Calculated properties

We ran PET-OMat-S (machine-learned potential) on the ZrFePdSi2(100) surface (I-4m2) (slab thickness = 7.7 Å) and found that its surface energy σ is 1.9 J/m^2.
We ran GGA-PBEsol on the NaTh3(111) surface (Pm-3m) (slab thickness = 8.6 Å) and found that its surface energy σ is 1.0 J/m^2.
We ran PBE+D3(BJ) on the Ga2Al2C3(11-20) surface (R-3m) (slab thickness = 8.4 Å) (remark: doubtful: it includes the strain energy of another functional's geometry) and found that its surface energy σ is 1.9 J/m^2.
When the HfTa3(010) surface (Cmmm) (slab thickness = 7.1 Å) is calculated with LDA (remark: doubtful: it includes the strain energy of another functional's geometry), the surface energy σ is 2.4 J/m^2.
We ran WC on the ScAlN2(11-20) surface (R-3m) (slab thickness = 4.5 Å) (remark: doubtful: it includes the strain energy of another functional's geometry) and found that its surface energy σ is 3.3 J/m^2.
We ran GGA-PBE on the SrCaO2(11-20) surface (P-6m2) (slab thickness = 5.1 Å) (remark: doubtful: it includes the strain energy of another functional's geometry) and found that its surface energy σ is 1.2 J/m^2.
We ran optB88-vdW on the (110) surface of FePt2Ni (Pmmm) (4.3 Å film) (remark: doubtful: it includes the strain energy of another functional's geometry) and found that its surface energy σ is 2.1 J/m^2.
When the (11-20) surface of RbBa2PCl2 (P-6m2) (8.9 Å film) is calculated with GGA-PBEsol, the surface energy σ is 0.4 J/m^2.
When the GeC(11-20) surface (R-3m) (slab thickness = 9.8 Å) is calculated with GGA-PBEsol (remark: doubtful: it includes the strain energy of another functional's geometry), the surface energy σ is 1.5 J/m^2.
We ran PBE+U+D3(BJ) on the Na3Cu2F5(110) surface (I4/mmm) (slab thickness = 4.8 Å) (remark: doubtful: it includes the strain energy of another functional's geometry) and found that its surface energy σ is 0.5 J/m^2.
When the MgZn3S2Se2(11-20) surface (P3m1) (slab thickness = 10.0 Å) is calculated with PBEsol+D3 (remark: doubtful: it includes the strain energy of another functional's geometry), the surface energy σ is 0.6 J/m^2.
When the (11-20) surface of InGa3P4 (P3m1) (9.9 Å film) is calculated with GGA-PBEsol (remark: doubtful: it includes the strain energy of another functional's geometry), the surface energy σ is 0.7 J/m^2.